Computed values

Formula & Space group & Case & Method & Mean radial shift ⟨Δr⟩ of the defect's first neighbours (negative if inward) [Å] & Greatest distance moved by any host atom [Å] \\
\hline
GdInO3 & Pnma & neutral In-on-Gd antisite, 40-atom cell & PBEsol & 0.025 & 0.310 \\
SrIrCuZn & R3m & neutral Sr vacancy, supercell size: 32 atoms & r2SCAN & -0.022 & 0.507 \\
HfTa$_5$C$_6$ & P$\bar{3}$m1 & neutral Ta vacancy (site 2 of 3), supercell size: 48 atoms & r2SCAN & 0.051 & 0.099 \\
InAl$_9$Sb$_{10}$ & P1 & neutral Sb vacancy (site 3 of 10), supercell size: 40 atoms & r2SCAN & -0.218 & 0.719 \\
ZrTi$_3$N & Pm$\bar{3}$m & neutral Ti vacancy, supercell size: 40 atoms & r2SCAN & 0.022 & 0.119 \\
Ca$_2$MgNi$_4$Sb$_3$ & P$\bar{4}$m2 & neutral Ni-on-Sb antisite (4-fold site), supercell size: 30 atoms & r2SCAN & -0.162 & 0.173 \\
HfZr$_2$NbZn$_8$ & Cm & neutral Zr vacancy (next to 1 Nb, 12 Zn and 3 Zr), supercell size: 36 atoms & r2SCAN & -0.021 & 0.282 \\
MgZn$_7$S$_7$Te & P1 & neutral Mg-on-Zn antisite (site 2 of 7), supercell size: 32 atoms & HSE06 & 0.067 & 0.102 \\